{"compound": "Ti(C2H4)F3 on the γ-TiAl(110) surface terminated by Al", "method": "rev-vdW-DF2", "longest Ti-F bond length within the adsorbate [Å]": 2.05}